First-principles data

formula; symmetry; system; method; result
MnSnF6; P-1; in the unit cell of CuSnF6; DFT-r2SCAN; lowest Γ-point phonon frequency excluding acoustic modes (imaginary reported as negative) 124.8 cm-1
ordered Sr0.75Ca0.25O; Cmmm; -; DFT-PBEsol; "lowest Γ-point phonon frequency excluding acoustic modes (imaginary reported as negative) 107.9 cm-1; average electronic part of the relative permittivity 3.879; lattice thermal conductivity at 300 K, averaged over x, y and z 6.228 W/mK; isotopically pure lattice thermal conductivity κ_pure at 300 K, averaged over x, y and z 6.242 W/mK; directionally averaged long-wavelength refractive index 1.970"